Simulation summary

r2SCAN for the defects, against the other code's G0W0 band edges run on ordered Mg0.125Zn0.875O (No. 156) finished: p-type pinning energy E_pin(p) − E_VBM(G₀W₀) = 0.64 eV, n-type pinning energy below the G0W0 conduction band minimum = -1.70 eV
r2SCAN+rVV10 for the defects, against the other code's G0W0 band edges run on BaSe3 (P-421m) finished: p-type pinning energy E_pin(p) − E_VBM(G₀W₀) = 0.14 eV, n-type pinning energy below the G0W0 conduction band minimum = 0.09 eV
r2SCAN for the defects, against the other code's G0W0 band edges run on ilmenite-type MgGeO3 (No. 148) finished: p-type pinning energy E_pin(p) − E_VBM(G₀W₀) = 2.78 eV, n-type pinning energy below the G0W0 conduction band minimum = 1.44 eV